formula  system  functional  remark  result
gaseous GaMe(NH2)2  -  PBE0-D3(BJ)  a structure keeps a stray imaginary mode  dipole moment 0.26 D; HOMO energy -6.63 eV; calculated HOMO-LUMO gap 6.16 eV; zero-point energy 225.3 kJ/mol; standard entropy at 298 K 371 J/(mol K); harmonic wavenumber of the strongest infrared band 705 cm-1
pair of neutral V and Te atoms in vacuum  lowest-energy state found, μ > 0 for Te(δ+) polarity  scalar-relativistic r²SCAN  -  dipole moment (2.2 Å apart) -4.86 D
gaseous NiO2  name: nickel dioxide  ωB97M-V without VV10//ωB97X-D3(BJ)  a ground state's spin is unsure  dipole moment 0.00 D
gaseous TiCp2Me2  -  PBE0-D3(BJ)  -  dipole moment 1.71 D; HOMO energy -6.64 eV; calculated HOMO-LUMO gap 5.25 eV; zero-point energy 635.1 kJ/mol; standard entropy at 298 K 463 J/(mol K); harmonic wavenumber of the strongest infrared band 836 cm-1
pair of neutral Sc and Sn atoms in vacuum  lowest-energy state found, μ > 0 for Sn(δ+) polarity  scalar-relativistic r²SCAN  -  dipole moment (2 Å apart) -3.44 D; dipole moment (2.2 Å apart) -4.48 D; dipole moment (2.4 Å apart) -3.32 D
pair of neutral Sb and I atoms in vacuum  lowest-energy state found, μ > 0 for I(δ+) polarity  scalar-relativistic r²SCAN  -  dipole moment (0.8 Å apart) -0.41 D; dipole moment (0.9 Å apart) 0.33 D; dipole moment (1 Å apart) 1.04 D; dipole moment (1.1 Å apart) 1.47 D; dipole moment (1.2 Å apart) 1.72 D; dipole moment (1.3 Å apart) 1.87 D
gaseous W(C10H9)(allyl)(CO)2 (C10H9 has SMILES Cc1cc2cccc[c-]2c1)  from the crystal with space group P21/c, 4 formula units per primitive cell, hypothetical packing copied from the Mo analogue  rev-vdW-DF2  -  dipole moment 5.10 D; mean W-C bond length 2.266 Å
an isolated pair of neutral Ni and Ba atoms  lowest electronic state found, positive if the Ba end is positive  scalar-relativistic r²SCAN  -  dipole moment (0.3 Å apart) -1.15 D; dipole moment (0.35 Å apart) -0.45 D; dipole moment (0.4 Å apart) -0.54 D; dipole moment (0.45 Å apart) 0.06 D; dipole moment (0.5 Å apart) -0.06 D; dipole moment (0.6 Å apart) -1.65 D
gaseous HfF4(py)  py: pyridine  PBE0-D3(BJ)  -  dipole moment 7.66 D; HOMO energy -8.70 eV; calculated HOMO-LUMO gap 6.55 eV; zero-point energy 260.8 kJ/mol; standard entropy at 298 K 463 J/(mol K); harmonic wavenumber of the strongest infrared band 612 cm-1
pair of neutral Br and Ba atoms in vacuum  lowest-energy state found, μ > 0 for Ba(δ+) polarity  scalar-relativistic r²SCAN  -  dipole moment (1.3 Å apart) 1.18 D; dipole moment (1.4 Å apart) 1.09 D; dipole moment (1.5 Å apart) -0.01 D; dipole moment (1.6 Å apart) -1.39 D; dipole moment (1.8 Å apart) 0.26 D; dipole moment (2 Å apart) 1.50 D
pair of neutral Ge and In atoms in vacuum  lowest-energy state found, μ > 0 for In(δ+) polarity  scalar-relativistic r²SCAN  the basis may hold a barely bound electron too tightly  dipole moment (0.45 Å apart) -0.56 D
an isolated pair of neutral Ti and Cr atoms  lowest electronic state found, positive if the Cr end is positive  scalar-relativistic r²SCAN  -  dipole moment (0.2 Å apart) 0.82 D; dipole moment (0.25 Å apart) -1.26 D; dipole moment (0.3 Å apart) -1.38 D; dipole moment (0.35 Å apart) -1.46 D; dipole moment (0.4 Å apart) -1.52 D; dipole moment (0.45 Å apart) -1.59 D